Computed values

tetragonal TaGaAl2 [I4/mmm] | PET-OMat-S (machine-learned potential) (remark: without LO-TO splitting) | highest phonon wavenumber at q = 0 (without LO–TO splitting) 344 1/cm
tetragonal Mo3Ru2Cu3 [P-4m2] | r²SCAN | D(E) averaged from about 0.2 eV below to about 0.2 eV above EF 0.755 states/eV per atom
La4PAsSb2 [P2/m] | r2SCAN+D3(BJ)-ATM+SOC (remark: doubtful: it includes the strain energy of another functional's geometry) | E_form -1.66 eV per atom
tetragonal magnesium germanium phosphide [P-4m2], ε_[100] = -1%, uniaxial | HSE | computed minimum direct band gap 1.093 eV | strain energy per atom 0.892 meV per atom | uniaxial tensile stress (negative in compression) -1.222 GPa; vs experimental value: unstrained MgGeP2 (sphalerite, F-43m): band gap 2.0 eV
MgTlO6Br [P312], on the lattice of MgTlO6I | r²SCAN (remark: without LO-TO splitting) | highest phonon wavenumber at q = 0 (without LO–TO splitting) 598 1/cm
cubic YMnCo4 [F-43m] | GGA-PBEsol | net magnetic moment μ 1.56 μ_B/atom
TlAlS2 [C2/c] | HSE (remark: doubtful: it relaxed to a cell whose proportions differ from the given one's by over 8%) | computed energy gap 2.88 eV
cubic CeAu2Al [Fm-3m] | GGA-PBEsol (remark: doubtful: the average over energy may be far from the value at the Fermi level itself, and can even change the other way) | D(E) averaged from about 0.2 eV below to about 0.2 eV above EF 1.455 states/eV per atom